Calculated properties

| Formula | Symmetry | Method | Result | observed |
|---|---|---|---|---|
| RbLa2Br7 | Cmmm | r²SCAN+rVV10 shifted to the HSE06 gap | lowest photon energy with direct absorption coefficient α_dir ≥ 1 μm⁻¹ 4.53 eV; calculated absorption onset relative to the band gap 0.27 eV; lowest photon energy with direct absorption coefficient α_dir ≥ 10 μm⁻¹ 5.29 eV; α_dir(589 nm) 0.00 per μm; photovoltaic efficiency limit of a 0.5 μm film from direct optical transitions 0.0 % | - |
| C14H19BO4 | P21 | r²SCAN+rVV10 | E_above_hull 155 meV atom⁻¹; E_coh per atom 4.82 eV atom⁻¹; theoretical density 1.31 g cm⁻³ | - |
| BaIn2Te2Se2 | Cccm | r²SCAN+rVV10 | average Bader volume of Ba 28.6 Å3; average Bader volume of In 21.4 Å3; average Bader volume of Te 44.5 Å3; average Bader volume of Se 38.1 Å3 | - |
| HoB2 | P6/mmm | r2SCAN meta-GGA | unscreened free-carrier plasma energy ħω_p 5.43 eV; minimum unscreened ħω_p over polarizations 5.07 eV; energy of the lowest plasmon mode 1.35 eV; width of the transparency window above the plasmon 0.00 eV; solar energy absorption of an opaque layer 53 %; luminous transmittance of a 10 nm thick film 49 % | - |
| Ca2Zn4AlSi3 | P-4m2 | r2SCAN meta-GGA | real relative permittivity (n² − k²) at 633 nm 13; imaginary part of the dielectric constant at a wavelength of 633 nm 18 | - |
| Pb(N3)Cl | P21/m | r2SCAN meta-GGA | elastic constant C44 29.4 GPa; elastic constant C55 16.5 GPa; elastic constant C66 26.0 GPa; elastic constant C15 -7.6 GPa; elastic constant C25 1.4 GPa; elastic constant C35 -4.8 GPa | - |
| cubic BaF2 | - | r2SCAN meta-GGA | average QTAIM charge of Ba 1.72 e; average QTAIM charge of F -0.86 e | - |
| Na2Cu7O2(SeO3)4Cl4 | P-1 | r²SCAN shifted to the HSE06 gap | refractive index at 41° from [001] at a wavelength of 589 nm 1.92; RI at 589 nm (vibration direction 43° from a) 1.99; RI at 589 nm (vibration direction 55° from b) 2.03 | - |
| Cd5TeS4 | I-4m2 | HSE06 hybrid DFT | calculated band gap 1.37 eV | CdS0.8Te0.2 (alloy, wurtzite, P63mc): optical gap 2.0 eV (film, direct allowed transition, optical transmission) |
| Ca2Pd8As | Amm2 | r2SCAN meta-GGA | elastic constant C44 36.1 GPa; elastic constant C55 44.2 GPa; elastic constant C66 29.4 GPa | - |
| CdGeAsP | Cc | r2SCAN meta-GGA | average QTAIM charge of Cd 0.60 e; average QTAIM charge of Ge 0.66 e; average QTAIM charge of As -0.56 e; average QTAIM charge of P -0.71 e | - |
| ordered LaIn0.5Al2.5 | Amm2 | r2SCAN meta-GGA | Vzz at the In nucleus -0.54 ×10²¹ V/m²; electric field gradient asymmetry η at the indium nucleus 0.87; magnitude of the In quadrupole coupling constant 10.1 MHz; highest In NQR frequency 1.58 MHz | - |